First-principles data

[r2SCAN+rVV10] shorted FeCAP made of (001)-oriented Pca21 HfO2 and (111)-oriented, zirconium-terminated ZrN electrodes, 8-cation-layer film, NaCl-type ZrN coherently strained to it, single domain, atomically abrupt interfaces, cubic fluorite as the polarization reference (remark: not checked against measurements; the electrode is strained by up to 6.9%): zero-field Pz of the mid-film structure (cubic fluorite reference) = 50.4 μC cm⁻², electric displacement field (D) at the film midplane = 49.0 μC cm⁻², out-of-plane strain εzz in the middle of the film (vs. bulk at the same in-plane lattice constants) = 0.1 %
[r2SCAN+rVV10] a shorted capacitor of tetragonal (P4mm) BaTiO3 (001) between SrO-ended SrRuO3(001) electrodes, 17 cation planes thick, ending in TiO2, cubic perovskite SrRuO3 strained to fit the film, abrupt single-domain model, with Zr in place of all the outermost cations at its top interface, polarized toward the top interface (remark: not checked against measurements): out-of-plane polarization of the mid-film structure, evaluated at zero field = 28.4 μC cm⁻², electric displacement field (D) at the film midplane = 27.5 μC cm⁻², out-of-plane strain εzz in the middle of the film (vs. bulk at the same in-plane lattice constants) = -0.5 %, mean bulk cation–anion polar displacement along the out-of-plane direction = 0.14 Å
[r2SCAN+rVV10] ferroelectric o-phase (Pca21) Hf0.5Zr0.5O2 (001) layer between two grounded Mo (110) contacts, 8 cation planes thick, ordered alloy, bcc Mo strained to fit the film, single domain, polarization counted from cubic fluorite, with Si in place of all the outermost cations at its top interface, polarized away from the top interface (remark: not checked against measurements): zero-field Pz of the mid-film structure (cubic fluorite reference) = 52.2 μC cm⁻², electric displacement field (D) at the film midplane = 52.2 μC cm⁻², out-of-plane strain εzz in the middle of the film (vs. bulk at the same in-plane lattice constants) = 0.0 %, mean bulk cation–anion polar displacement along the out-of-plane direction = 0.29 Å
[r2SCAN+rVV10] metal-ferroelectric-metal stack of (001)-oriented P4mm BaTiO3 and Pt(001) electrodes at zero bias, 25 cation planes thick, ending in TiO2, fcc Pt strained to fit the film, abrupt single-domain model (remark: not checked against measurements; carriers spilled into the film in r2SCAN+rVV10, so barriers and fields reflect a pinned band edge, not the interface): out-of-plane polarization of the mid-film structure, evaluated at zero field = 29.2 μC cm⁻², electric displacement field (D) at the film midplane = 28.5 μC cm⁻²
[r2SCAN+rVV10] ferroelectric o-phase (Pca21) Hf0.5Zr0.5O2 (001) layer between two grounded W (110) contacts, 8 cation layers, chemically ordered alloy, body-centered cubic W strained into lattice match with the film, sharp-interface monodomain model, P relative to Fm-3m fluorite, top-interface O excess of 1/2 per terminating cation, polarized from top to bottom (remark: not checked against measurements): zero-field Pz of the mid-film structure (cubic fluorite reference) = 58.1 μC cm⁻², electric displacement field (D) at the film midplane = 58.6 μC cm⁻², out-of-plane strain εzz in the middle of the film (vs. bulk at the same in-plane lattice constants) = -0.2 %, mean bulk cation–anion polar displacement along the out-of-plane direction = 0.29 Å
[r2SCAN+rVV10] ferroelectric o-phase (Pca21) Hf0.5Zr0.5O2 (111) layer between two grounded Ru (0001) contacts, 6 cation planes thick, ordered alloy, hcp Ru strained to fit the film, abrupt single-domain model, polarization counted from cubic fluorite, with Al in place of all the outermost cations and 1/2 O removed for each outermost cation at its top interface, polarized toward the top interface (remark: not checked against measurements): zero-field Pz of the mid-film structure (cubic fluorite reference) = 30.9 μC cm⁻², electric displacement field (D) at the film midplane = 30.9 μC cm⁻², out-of-plane strain εzz in the middle of the film (vs. bulk at the same in-plane lattice constants) = 0.1 %, mean bulk cation–anion polar displacement along the out-of-plane direction = 0.17 Å